First-principles data

We ran HSE06 ΔSCF on r2SCAN+rVV10 geometries on a surface Al atom (bonded to 4 O, and to O of the adsorbate; 1.7 Å below the adsorbate-free surface's top heavy atom) beside intact adsorbed Hf(OtBu)4 on amorphous Al2O3 with 7.2 OH per nm² (coverage 0.45 per nm²) (remark: its lab check passed, but had no case like this; one small patch, and a learned potential made the glass; the surface is metastable, as it has a lower form; partly dissociated, with a bond stretched by over 18%; its calibration, in a metal, may not carry over; a bond of the surface opens) and found that its Al 2p3/2 BE (vs. E_vac of the adsorbate-free surface, one-point calibration to experiment) is 79.59 eV.